| Compound | Space group | Functional | Electron density of states mass [m_e] | Effective density of conduction states at 300 K [per cm³] | Distance to the next conduction band of its spin [eV] | Hole mass [m_e] | Hole density of states mass [m_e] | Effective density of valence states at 300 K [per cm³] |
|---|---|---|---|---|---|---|---|---|
| YCoW₂O₈ (yttrium cobalt tungsten oxide) | P2, #3 | r2SCAN+U | 7.0 | 4.7e+20 | 0.04 | 26 | 12 | 1e+21 |
| HgInVCl₆ (mercury indium vanadium chloride) | C2, #5 | r2SCAN+U+rVV10 | 9.6 | 7.5e+20 | 1.21 | 2.9 | 4.1 | 2e+20 |